{"formula": "InGaZnO₄", "sg": "P2/m", "case": "vacancy on the O sublattice next to a vacancy on the In sublattice, In and O sites in an ordered cation arrangement, the In site with 6 O neighbours (mean distance 2.19 Å), the O site with 3 In + 1 Zn (mean distance 2.12 Å), net moment of 2 μB in charge state +1 and 1 μB in charge state 0", "xc": "HISS", "remark": "one charge is never the lowest (negative U); from an extrapolated curve; such barriers missed their lab check, and real ones can be far lower", "electron capture barrier Eb (classical, CCD, initial charge state q = +1) [eV]": 0.38}
{"formula": "the reaction SiCl3I* → SiCl3* + I* on Si-terminated hexagonal MoSi2(10-11)", "xc": "rev-vdW-DF2", "Si-I bond length in the transition state (breaking bond) [Å]": 2.76, "transition-state imaginary-mode wavenumber with immobile slab atoms, sign dropped [cm-1]": 25, "net Bader charge on the adsorbate in the activated complex [e]": -0.29, "zero-point vibrational energy correction to the forward reaction barrier [eV]": -0.02}
{"formula": "GaP", "sg": "F-43m", "case": "interstitial H at the coherent twin boundary on (111), a rotation twin, charge +1, relative to its lowest site in the bulk on the polar fault's lower-energy side", "xc": "HSE06 on r2SCAN geometries (VASP)", "remark": "not checked against measurements; uncertain by about 0.005 eV from the potential step across the fault", "site energy E_site for a position adjacent to 1 P and offset 0.1 Å from the middle of the fault toward the cation-polar face [eV]": -0.039}
{"formula": "clean (010) face of orthorhombic NiSi (Pnma, shortest axis b)", "case": "O atom (bonded to C, and to Si of the surface) of intact adsorbed acetone, adsorbate coverage of 0.89 per nm²", "xc": "PBEsol ΔSCF on r2SCAN+rVV10 geometries", "remark": "its lab check passed, but had no case like this; the thin slab distorts; the surface is metastable, as it has a lower form", "Fermi-referenced O 1s XPS binding energy calibrated to a single measured peak [eV]": 531.07}
{"formula": "CFO* dissociation to CF* + O* at the (110) surface of tungsten", "xc": "RPBE//rev-vdW-DF2", "transition-state energy relative to the adsorbed reactant [eV]": 0.26}
{"formula": "amorphous SiO₂ with 4.1 OH per 100 Å² of surface", "case": "full inhibitor layer of 3-hexyne (bound by hexyne + H* → C6H11*), 1.45 nm² supercell, coverage of 3.4 molecules/nm²", "xc": "HSE06-D3(BJ)//r2SCAN+rVV10", "remark": "r2SCAN+rVV10 missed its lab check on layers' densities and losses; one patch of a glass that a learned potential made; the layer with a gap isn't in its best packing; the slab has a lower form; this layer may not form", "reaction energy of putting back the most weakly held molecule [eV]": -1.56}
{"formula": "CF₂C(O)CHC(CF₃)O* dissociation to CF₃C(O)CHC(CF)O* + F* at the (0001) surface of ruthenium", "xc": "rev-vdW-DF2", "remark": "not checked against measurements", "reaction energy at infinite separation of the adsorbed species [eV]": -0.53}
{"formula": "rutile (TiO₂)", "case": "K at an interstitial site", "xc": "HSE06", "remark": "a lower state may be missing; this method missed its lab check on levels", "spectral width of the emission at T = 300 K (h⁺ capture, initial q = 0) [eV]": 0.65}